crystal	space group	case	theory	remark	result	experimental value
BaMg2AgZn	I4mm	-	PBEsol	-	resistivity–mean free path product in the basal plane 12.47 10⁻¹⁶ Ω m²; out-of-plane (c-axis) ρλ product 15.07 10⁻¹⁶ Ω m²; isotropic Poisson ratio (VRH) 0.379	-
RbK2NaBr4	P2/m	-	optPBE-vdW	-	average volume per atom 35.7 Å³/atom	-
Mg6LaSc	P4/mmm	-	r²SCAN	-	average volume per atom 24.5 Å³/atom	-
Hf2PbSiO8	Cmm2	-	MACE-MPA-0 (machine-learned potential)	without LO-TO splitting	highest optical phonon frequency at Γ 750 cm-1	-
HgZn3SeTe3	R3m	on the lattice of HgZn3STe3	GW (G₀W₀@HSE06)	-	calculated electronic band gap 1.01 eV	-
weberite-type La3TaO7	Cmcm	-	HSE06	-	calculated Eg (direct) 5.126 eV	band gap = 4.6 eV (orthorhombic weberite)
InAl3P4	P-43m	-	r²SCAN	-	average volume per atom 21.7 Å³/atom	-
WZr3Si3Ge	Pm	in the WTi3Si3Ge lattice	BEEF-vdW	-	density of states within about 0.2 eV of the Fermi energy 0.538 states/eV per atom	-
Sr2AgO2Br	R-3m	-	M08-HX	-	calculated electronic band gap 6.46 eV	-
LaIr2B2C	I4/mmm	-	vdW-DF3-opt1	-	average volume per atom 13.0 Å³/atom	-
GeSi2	P-3m1	(0001) plane strained biaxially by +0.5%	GW (G₀W₀@HSE06)	-	calculated Eg (direct) 2.036 eV	-
Y2Ga2Al3As7	R3m	-	r²SCAN	-	density 4.269 g/cm3; average distance from each atom to its closest neighbor 2.502 Å; a-axis length 4.111 Å; c lattice constant 73.56 Å; average Y-site bond length (4 nearest neighbors) 2.741 Å	-